DFT results

At the r2SCAN level, SrAg2O4 in I41/a shows an effective mass of electrons of 2.80 m_e.
At the r²SCAN+rVV10 level, SrBi2S4 in Cmcm shows an energy separation ΔE to the next valence band of 0.09 eV.